We ran r²SCAN+rVV10 on GeSb3O6 [P2_1] and found that its magnetic moment is 0.0 μ_B/atom.
We ran PBEsol on CrAl4 [Im-3m] and found that its magnetic moment is 0.0 μ_B/atom.
When Tl3Cu5O4 [P21/c] is calculated with r²SCAN+U, the magnetic moment is 0.0 μ_B/atom.
When ZnB2S4 [I-4] is calculated with r2SCAN, the magnetic moment is 0.0 μ_B/atom.
When NH4Na2Tl3Be2InAlF14 [P1] is calculated with r2SCAN, the magnetic moment is 0.0 μ_B/atom.
We ran r2SCAN on Nb6RhAl [Pm-3] and found that its magnetic moment is 0.0 μ_B/atom.
We ran r²SCAN+rVV10 on K2PdTe [Cmcm] and found that its magnetic moment is 0.0 μ_B/atom.
We ran r2SCAN on Sc4Zr2Tc3Al3 [P-3m1] and found that its magnetic moment is 0.0 μ_B/atom.
We ran r2SCAN on TiSnF6 [P1] and found that its magnetic moment is 0.0 μ_B/atom.
When WTcSiP [Pmm2] is calculated with r2SCAN, the magnetic moment is 0.0 μ_B/atom.
We ran r²SCAN+D4 on arsenic oxychloride (AsOCl) [P2_12_12_1] and found that its magnetic moment is 0.0 μ_B/atom.
We ran r2SCAN on ScRu4Si3 [R-3m] and found that its magnetic moment is 0.0 μ_B/atom.
We ran r2SCAN on SrCaSnSiO4I2 [P-1] and found that its magnetic moment is 0.0 μ_B/atom.
We ran r2SCAN on DyNiB4 [Pbam] (remark: 4f moments left out) and found that its magnetic moment is 0.0 μ_B/atom.
When Mg3W2Mo3N10 [P6_3/mmc] is calculated with r2SCAN, the magnetic moment is 0.0 μ_B/atom.
We ran r2SCAN on Ag2CdSiTeS3 [Cm] and found that its magnetic moment is 0.0 μ_B/atom.
We ran r2SCAN on CoOs2As4P2 [P-1] and found that its magnetic moment is 0.0 μ_B/atom.
When Mg3Ga2B10 [P6/mmm] is calculated with r2SCAN, the magnetic moment is 0.0 μ_B/atom.
We ran HSE06 on CaLa2ZnTi2O9 [P2_1/c] and found that its magnetic moment is 0.0 μ_B/atom.
When LuSc2Se6 [P-3m1] is calculated with r²SCAN+rVV10, the magnetic moment is 0.0 μ_B/atom.
We ran r2SCAN on CaMgCd2O4 [Pmn2_1] and found that its magnetic moment is 0.0 μ_B/atom.
We ran rev-vdW-DF2 on LiSn [Cmcm] and found that its magnetic moment is 0.0 μ_B/atom.
We ran r²SCAN+U on Al2VO4 [Imma] and found that its magnetic moment is 0.0 μ_B/atom.
We ran r2SCAN on YSnI [P4/nmm] and found that its magnetic moment is 0.0 μ_B/atom.